Calculated properties

- phosgenite-type Pb₂CO₃Br₂, at 5 GPa: r2SCAN meta-GGA CBM effective mass 0.52 mₑ